DFT results

When HfTa₂WO₁₀ (space group P4mm) is calculated with DFT-LDA, the calculated band gap is 1.61 eV.
When gold is calculated with HSE06 hybrid DFT, the DOS within ~0.2 eV of EF is 0.234 states/eV per atom and the mean magnitude of the group velocity on the Fermi surface is 16.38 10⁵ m/s.
When Sc₃Co₂Ga (space group P4/mmm) (uniaxial strain ∥ [001]: -2.4%) is calculated with PBEsol+DMFT, the calculated band gap is 0.00 eV.
We ran DFT (PBEsol) on Cs2AgGaF6 (space group Fm-3m) and found that its total (electronic + ionic) dielectric constant is 8.7.
We ran MACE-MPA-0 (machine-learned potential) on Pt₃CuAl₂ (space group P4/mmm) and found that its E_form is -0.78 eV atom⁻¹.
When Hf4Ta4SiGe3 (space group Amm2) is calculated with rMS-RPBEl (remark: doubtful: it includes the strain energy of another functional's geometry), the E_form is -0.61 eV atom⁻¹.
When YScInN₃ (space group P3m1) (ε_biax = -0.75% in the (10-10) plane) is calculated with DFT (PBEsol) (remark: without LO-TO splitting), the highest phonon wavenumber at q = 0 (without LO–TO splitting) is 594 cm^-1.
When MgSc₃Ir₂ (space group P4/mmm) is calculated with vdW-DF-cx, the E_form is -0.75 eV atom⁻¹.
We ran DFT (PBEsol) on Nb₆Ga₂C (space group P4/mmm) and found that its DOS within ~0.2 eV of EF is 0.642 states/eV per atom, its shear modulus (VRH average) is 55.66 GPa, its E_VRH is 152.2 GPa, its C11 is 280.9 GPa, its C12 is 147.4 GPa and its C13 is 143.9 GPa.
When Sc₂PdAg (space group Fm-3m) is calculated with TPSS, the DOS within ~0.2 eV of EF is 0.809 states/eV per atom and the mean magnitude of the group velocity on the Fermi surface is 4.755 10⁵ m/s.
We ran DFT (PBEsol) on NbVMo₂ (space group F-43m) and found that its Debye temperature derived from elastic moduli is 405.9 K.
We ran r2SCAN meta-GGA on P2O2Se (space group I4/mmm) (remark: without LO-TO splitting) and found that its highest phonon wavenumber at q = 0 (without LO–TO splitting) is 477 cm^-1.